Computed values

We ran r²SCAN on Ni2Pt5Ge (Pbam) and found that its electrons per atom (filled shells, Ge 4p) is 2.8 and its band centre from the Fermi level (filled shells, Ge 4p) is -5.44 eV.
We ran r²SCAN on EuPdIn (P-62m) and found that its mean Bader charge (Eu) is 1.28 e, its mean Bader charge (Pd) is -1.17 e and its mean Bader charge (In) is -0.11 e.
When SrZn2InGe (I4mm, no. 107) is calculated with r²SCAN, the interband ε2 (0.5 eV) is 21, the interband ε2 (0.75 eV) is 16, the interband ε2 (1 eV) is 11, the interband ε2 (1.25 eV) is 15, the interband ε2 (1.5 eV) is 22 and the interband ε2 (2 eV) is 21.
We ran r2SCAN + spin-orbit coupling on C2H9Cl2N5 (P21/c) and found that its valence spin splitting is 0.00 meV, its valence spin splitting coefficient α is 0.00 eV Å, its conduction spin splitting is 0.00 meV and its conduction spin splitting coefficient α is 0.00 eV Å.
We ran r²SCAN on TbGa (Cmcm, no. 63) and found that its states at the Fermi level is 0.57 per eV per atom.
When Fe6BP (C2) is calculated with r²SCAN, the site moments (B) is -0.22 μB and the site moments (P) is -0.08 μB.
We ran r²SCAN on PdPtAuIn (Pmmm, no. 47) and found that its interband ε2 (0.5 eV) is 22, its interband ε2 (0.75 eV) is 35, its interband ε2 (1 eV) is 60, its interband ε2 (1.25 eV) is 52, its interband ε2 (1.5 eV) is 39 and its interband ε2 (2 eV) is 24.
We ran r²SCAN on NiAuSb2 (P-3m1, no. 164) and found that its interband ε2 (3 eV) is 14 and its interband ε2 (5 eV) is 6.0.
When SrLa2Ag6 (P6/mmm, no. 191) is calculated with r²SCAN, the permittivity at 633 nm (ε1) is -8.0 and the permittivity at 633 nm (ε2) is 10.
When Y2Ru2Sn (C2/c) is calculated with r²SCAN, the electrons per atom (filled shells, Y 4d) is 1.9, the band centre from the Fermi level (filled shells, Y 4d) is -2.07 eV, the electrons per atom (filled shells, Ru 4d) is 7.5, the band centre from the Fermi level (filled shells, Ru 4d) is -2.06 eV, the electrons per atom (filled shells, Sn 5s) is 1.3 and the band centre from the Fermi level (filled shells, Sn 5s) is -8.03 eV.
We ran r²SCAN on Na3Ca2ReO6 (C2/m) and found that its energy above hull is 45 meV/atom, its cohesive energy is 4.95 eV/atom, its density is 4.74 g/cm³ and its formation energy with spin-orbit coupling is -2.278 eV/atom.
We ran r2SCAN+rVV10 on Y4BiS2 (Cmcm, no. 63) and found that its electrons per atom (filled shells, S 3p) is 4.6 and its band centre from the Fermi level (filled shells, S 3p) is -5.39 eV.
We ran r²SCAN on K3Ra2AmO6 (C2/m) and found that its mean Bader charge (K) is 0.82 e, its mean Bader charge (Ra) is 1.56 e, its mean Bader charge (Am) is 2.35 e and its mean Bader charge (O) is -1.32 e.
We ran r²SCAN on La2ScPt4Si3 (P-4m2, no. 115) and found that its interband ε2 (0.5 eV) is 68, its interband ε2 (0.75 eV) is 46, its interband ε2 (1 eV) is 24, its interband ε2 (1.25 eV) is 19, its interband ε2 (1.5 eV) is 16 and its interband ε2 (2 eV) is 11.
We ran r²SCAN on Bi2CmO4I (P4/mmm) and found that its nearest neighbours (Bi–O) is 2.25 Å, its nearest neighbours (Cm–O) is 2.46 Å and its nearest neighbours (Bi–I) is 3.66 Å.
When EuCrGeO5 (Pbam) is calculated with r2SCAN+U, the energy above hull is 0.0 meV/atom and the density is 6.50 g/cm³.